Calculated properties

r2SCAN meta-GGA gives orthorhombic AuBaGe2SiSr (space group Fmmm) a Drude plasma energy ħΩ_p of 1.23 eV, a Fermi velocity vF (rms) of 3.16 ×10⁵ m/s, a bulk resistivity × electron mean free path of 112 ×10⁻¹⁶ Ω m², a minimum plasma energy ħω_p of 1.08 eV, a maximum Drude plasma frequency of 1.48 eV and a resistivity–mean free path product along the best axis of 80.2 ×10⁻¹⁶ Ω m².
r2SCAN meta-GGA predicts that hexagonal intermetallic Ti10Sn3Bi3 (space group P-62m) has a Drude plasma energy ħΩ_p of 1.86 eV, a Fermi velocity vF (rms) of 2.09 ×10⁵ m/s, a bulk resistivity × electron mean free path of 32.3 ×10⁻¹⁶ Ω m², a minimum plasma energy ħω_p of 1.41 eV, a maximum Drude plasma frequency of 2.53 eV and a resistivity–mean free path product along the best axis of 18.3 ×10⁻¹⁶ Ω m².